Simulation summary

We ran r2SCAN+rVV10 on wurtzite AlN with Zn on 6.25% of the cation sites and Mo on 2.08% of the cation sites (stress-free, one quasi-random Al44Zn3MoN48 cell, uniform polarization reversal through the layered hexagonal structure) (remark: not checked against measurements) and found that its switching barrier is 207.7 meV per formula unit, its energy of the reversed state relative to the start, with the dopants left in place is -5.6 meV per formula unit and its spontaneous polarization (half the charge switched along c) is 133.3 μC/cm².

When polar orthorhombic (Pca21) ZrO2 with Y on 3.12% of the cation sites, Ga on 3.12% of the cation sites and compensating vacancies on 1.56% of the O sites (stress-free, one quasi-random Zr30YGaO63 cell, uniform polarization reversal with the polar and spacer layers swapping roles) is calculated with DFT (r2SCAN) (remark: not checked against measurements), the switching barrier is 27.9 meV per formula unit, the energy of the reversed state relative to the start, with the dopants left in place is 12.5 meV per formula unit and the spontaneous polarization (half the charge switched along c) is 45.6 μC/cm².

When w-AlN:Sc with Sc at 50% of cation sites (biaxially strained (+2%) (0001) film, single Al24Sc24N48 SQS, coherent polarization reversal through the layered hexagonal phase) is calculated with HSE06 on r2SCAN+rVV10 geometries (remark: not checked against measurements), the switching barrier is 14.6 meV per formula unit.

We ran DFT (LDA) on polar orthorhombic (Pca21) Hf0.5Zr0.5O2 with Y on 6.25% of the cation sites and compensating vacancies on 1.56% of the O sites ((111) film at -1% biaxial strain, one quasi-random Hf15Zr15Y2O63 cell, uniform polarization reversal with the polar and spacer layers swapping roles) (remark: not checked against measurements) and found that its switching barrier is 43.2 meV per formula unit, its energy of the reversed state relative to the start, with the dopants left in place is 20.0 meV per formula unit and its spontaneous polarization (half the charge switched along c) is 52.8 μC/cm².

When polar orthorhombic (Pca21) Hf0.5Zr0.5O2 with Sc on 12.5% of the cation sites and compensating vacancies on 3.12% of the O sites (no applied stress, one quasirandom Hf14Zr14Sc4O62 supercell, lowest-energy route found for polarity inversion of 32 f.u., path unconstrained) is calculated with DFT (LDA) (remark: not checked against measurements), the switching barrier is 16.4 meV per formula unit.

We ran DFT (PBEsol) on polar orthorhombic (Pca21) ZrO2 (stress-free, lowest unconstrained path found for polarization reversal in 32 formula units) (remark: not checked against measurements; its saddle is one of uniform reversal) and found that its switching barrier is 41.6 meV per formula unit.

We ran HSE06 on r2SCAN+rVV10 geometries on Zn and Ta co-doped wurtzite GaN (16.7% and 8.33% of cation sites, respectively) (no applied stress, one quasirandom Ga36Zn8Ta4N48 supercell, lowest-energy route found for polarity inversion of 48 f.u., path unconstrained) (remark: not checked against measurements) and found that its switching barrier is 100.9 meV per formula unit.

When polar orthorhombic (Pca21) HfO2 with Ca on 3.12% of the cation sites and compensating vacancies on 1.56% of the O sites (zero pressure, single Hf31CaO63 SQS realization, uniform (no nucleation or domain walls) switching via Pbcm with through-plane O displacement past the cations) is calculated with DFT (LDA) (remark: not checked against measurements), the switching barrier is 164.6 meV per formula unit, the energy of the reversed state relative to the start, with the dopants left in place is -0.1 meV per formula unit and the spontaneous polarization (half the charge switched along c) is 66.1 μC/cm².